Simulation summary

Calculations on the CH$_{2}$C(CH)CH$_{2}$ + O → CH$_{2}$C(C)CH$_{2}$ + OH reaction with all species adsorbed on Ru(10-11) with r²SCAN+rVV10//rev-vdW-DF2 (remark: the same calculation in rev-vdW-DF2 missed its lab check) yield an E$_{TS}$ − E$_{IS}$, with the reactants adsorbed separately as the initial state of 1.32 eV.
Calculations on the conversion of surface-bound Al(CH$_{3}$)$_{2}$ and MoCl$_{4}$ into surface-bound Al(CH$_{3}$)$_{2}$Cl and MoCl$_{3}$ on Mo(110) with optB88-vdW//rev-vdW-DF2 (remark: the same calculation in rev-vdW-DF2 missed its lab check; close to its periodic image, so may depend on the cell's size; only an estimate, as no saddle converged; the top lies below the separated reactants or products) yield an E$_{TS}$ − E$_{IS}$, with the reactants adsorbed separately as the initial state of 0.22 eV.